With DFT (r2SCAN), we obtain for Zr7Pd16Ga8Bi (Fm-3m) a ρ_calc of 9.63 g/cm^3, a cohesive energy of the solid of 4.75 eV atom⁻¹ and a N(EF) of 0.65 per eV per atom.
With DFT (r2SCAN), we obtain for Ni4Ga3Ge (R3) a √⟨v_F²⟩ of 5.78 10⁵ m/s, a plasma frequency for light polarized along a of 4.09 eV, a plasma energy along the b direction of 4.09 eV and a c-axis plasma frequency of 4.26 eV.
Calculations on ordered Ba0.25Sr0.75ZrO3 (P4/mmm) with DFT (r2SCAN) yield a ρ_calc of 5.51 g/cm^3, a formation energy ΔEcp relative to the most competing phases of 38 meV/atom and a cohesive energy of the solid of 6.77 eV atom⁻¹.
With hybrid DFT (HSE06), we obtain for Sr2AsBr (R-3m) a calculated smallest direct band-gap energy Eg,dir of 2.08 eV and a calculated Eg (with SOC) of 1.99 eV.